DFT results

We ran HSE06 on Pt substituting for Sb (PtSb) in stibnite S3Sb2 [Pnma] (4c Wyckoff site, 5 S neighbors, mean distance 2.70 Å) (remark: this charge state isn't settled) and found that its distance from the Pt atom to its nearest neighbour, S (charge -3) is 2.26 Å and its displacement of the Pt atom from the lattice site (charge -3) is 1.40 Å.

We ran r2SCAN on r2SCAN+rVV10 geometries on a surface Ga atom (bonded to 3 O, and to Cl of the adsorbate; level with the adsorbate-free surface's top heavy atom) beside intact adsorbed MoO2Cl2 on bare (010) β-Ga2O3 (surface coverage 0.73 nm⁻²) (remark: the surface is metastable, as it has a lower form; at best metastable, as a reacted form is lower) and found that its Bader charge of Ga (ground state) is 1.83 e and its Bader charge of Ga (with the core hole, counting its charge) is 2.19 e.

When a single F-for-O substitution in an amorphous oxide with cation composition In:Ga:Zn = 1:3:6 (first shell of the O site before the defect is introduced: Ga at 1.83 Å, Zn at 1.94, 1.94 and 2.40 Å) is calculated with HSE06 (remark: a learned potential made the glass; not checked against measurements; one site in one model), the Fermi level, counted upwards from the conduction band minimum, at which the ion takes two electrons and parts into a neutral O vacancy and a distant ion (charge +1) is 0.37 eV.

We ran r2SCAN on rock salt Al0.67Sc0.33N with P on 4.17% of the anion sites (zero pressure, one Al32Sc16P2N46 SQS) (remark: the same calculation in r2SCAN+rVV10 missed its lab check) and found that its energy relative to the wurtzite phase is 223.5 meV per formula unit.

When the reaction Ti(CH3)Cl3* → TiCl3* + CH3* on Si-terminated C54-TiSi2(111) precovered with 10.3 Cl per nm² (1.36 nm² cell) is calculated with harmonic transition-state theory on rev-vdW-DF2 (remark: this method missed its lab check on clean surfaces' barriers; the surface itself rearranges; the layer rearranges into a lower form than its reference; it may split as it lands; the layer has a lower arrangement that the search missed; counts from the reactant's rearranged layer; may include a further rebuilding of the surface; may be too fast, as any rise to the separated fragments isn't counted), the log10 of the forward rate constant in s⁻¹ (200 °C) is -2.1, the log10 of the forward rate constant in s⁻¹ (300 °C) is 0.4 and the log10 of the forward rate constant in s⁻¹ (400 °C) is 2.1.

When the complex formed by Na substituting for Ca and an interstitial H atom (Na_Ca–H_i) in fluorite CaF2 (defect charge of 0) is calculated with r2SCAN, the Bader charge of F (mean over 2 atoms 1.6 Å from the defect's centre) is -0.81 e, the Bader charge of F (mean over 4 atoms 2.5 Å from the defect's centre) is -0.85 e, the Bader charge of F (mean over 2 atoms 3.1 Å from the defect's centre) is -0.84 e, the Bader charge of Ca (one atom 3.4 Å from the defect's centre) is 1.68 e, the Bader charge of Ca (one atom 3.5 Å from the defect's centre) is 1.70 e and the Bader charge of F (mean over 4 atoms 3.9 Å from the defect's centre) is -0.85 e.

When near-interfacial V_O defect with one N atom added, a-HfO2 on a-In3GaZn2O8 (at a depth of 2.9 Å in amorphous In3GaZn2O8 from interface 1) is calculated with HSE06 (remark: one site in one model; shallow levels aren't counted; the passivant doesn't stay bonded at the defect; includes a wider rearrangement of the stack; a more oxidized form may be more stable; its depth differs with its charge), the stable charge with the Fermi level at the VBM of amorphous In3GaZn2O8 is 5 e.

When the reaction C2H5* + H* → C2H6(g) (recombinative desorption) at two bonded surface atoms (In-C2H5 and As-H) on InAs (110) surface, otherwise clean (1.57 nm² supercell) is calculated with rev-vdW-DF2//r2SCAN+rVV10 (remark: not checked against measurements), the reaction energy (to the separated products) is -0.53 eV, the reaction energy (to the adsorbed products, before desorption) is -0.76 eV and the desorption energy of the gaseous product is 0.23 eV.

We ran r2SCAN + Kubo-Greenwood on PBEsol geometries on structurally amorphous Ti60N15O25 (liquid-quenched, without atomic vibrations) (remark: this method missed its lab check on glasses; a learned potential made the glass) and found that its residual resistivity is 259 μΩ cm.

When CH3C(CH2)OH* dissociation to CH3C(CH)OH* + H* at the (111) surface of platinum is calculated with rev-vdW-DF2, the C-H distance in the transition state (breaking bond) is 1.52 Å, the magnitude of the transition state's imaginary frequency (rigid slab) is 779 cm-1, the net Bader charge on the adsorbate in the transition state is 0.13 e and the zero-point correction to the forward barrier is -0.15 eV.

We ran ωB97M-V/SMD//B3LYP-D4 on INT3, cleavage of Si-O by the F⁻ ion in water, cluster Si(OH)F2-OSiH3 (model of SiO2) (4 further explicit waters, etchant at 1 mol/L, associative path; at this point: adduct) and found that its Si-O Wiberg bond order (bond to the leaving group) is 0.47, its intrinsic atomic orbital charge on the central Si is 1.92 e and its intrinsic atomic orbital charge on the leaving O is -0.98 e.

When the reaction CH3OH* → CH2OH* + H* on Rh(111) precovered with 1.3 hfac per nm² (1.57 nm² cell, hfac: hexafluoroacetylacetonate) is calculated with harmonic transition-state theory on r2SCAN+rVV10//rev-vdW-DF2 (remark: the same calculation in rev-vdW-DF2 missed its lab check on clean surfaces' barriers; any barrier to entering the layer is left out; the slab's lower magnetic state isn't used), the log10 of the reaction probability per collision from the gas (300 °C, if the layer doesn't block it) is 0.0.

We ran r2SCAN+rVV10//rev-vdW-DF2 on IrF6* dissociation to IrF5* + F* at the (100) surface of iridium (remark: this method puts whole depositions too far uphill) and found that its reaction energy (each species adsorbed separately) is -1.65 eV.

We ran HSE06 on r2SCAN geometries on the recoil ejection of OH from the surface of rearranged form of hydroxylated hexagonal La2O3(0001), with OH (1.20 nm² cell, 0 K, initial velocity along the outward normal given to the whole OH unit, which is anchored by 2 O-La bonds and whose O sits 0.76 Å below the top atom) (remark: not checked against measurements) and found that its frozen-atom removal energy (to take neutral OH far away with every atom frozen) is 5.45 eV.

We ran RPBE//rev-vdW-DF2 on CH3F* dissociation to CH3* + F* at the (0001) surface of cobalt (remark: not checked against measurements) and found that its reaction energy (each species adsorbed separately) is -0.73 eV.

When the complex formed by Y substituting for Hf and an O monovacancy (YHf–VO) in monoclinic HfO2 [P2_1/c] (oxygen site having 3 hafnium neighbours, mean distance 2.08 Å, excess of spin-up over spin-down worth 0 μB at charge +1 and 1 μB at charge 0, charge 0 relaxed to a metastable form) is calculated with DD-r2SCAN (remark: the host also self-traps holes; such barriers missed their lab check, and real ones can be far lower), the classical capture barrier from the configuration-coordinate curves (hole capture at charge 0) is 2.21 eV and the Marcus capture barrier (hole capture at charge 0) is 1.65 eV.